Computed values

Q: What does DFT (LDA) give for orthorhombic Ni6AgIn4Bi (space group Imm2, No. 44)?
A: The density of states within about 0.4 eV of the Fermi level is 0.569 states/eV per atom.

Task: estimate the OFR2 result for an O-on-N substitution (site 2 of 2) in orthorhombic Nb4Cr4CN3 (space group Amm2, No. 38) (1/6 substitution).
Answer: density of states within about 0.4 eV of the Fermi level 0.389 states/eV per atom